{"compound": "ErCoCuB2", "space_group": "I-4m2", "method": "PBE", "net magnetization [μB per atom]": 0.5}
{"compound": "trigonal TiCrN2", "space_group": "No. 156", "method": "PBEsol", "net magnetization [μB per atom]": 0.5}
{"compound": "KZnErH6", "space_group": "P3m1", "method": "PBEsol", "remark": "not the ground state", "net magnetization [μB per atom]": 0.3}
{"compound": "Fe2PtNi", "space_group": "Pmm2", "system": "-1.5% biaxial strain in the (010) plane", "method": "r2SCAN", "net magnetization [μB per atom]": 1.7}